When Pd-doped Σ3 (112)[1-10] symmetric tilt grain boundary of fcc Cu (solute concentration at the boundary of 1 atom/0.63 nm²) is calculated with r²SCAN (remark: this method missed its lab check), the solute segregation energy to the lowest-energy site from a substitutional site in bulk Cu (negative if bound) is -0.14 eV.